r2SCAN+rVV10 gives the reaction Si2Cl6 → SiCl3* + SiCl3* (dissociative adsorption; SiCl3 = trichlorosilyl) on clean InAs(110) (1.57 nm² simulation cell) a length of the new Si-As bond in the product of 2.31 Å and a length of the new Si-In bond in the product of 2.62 Å.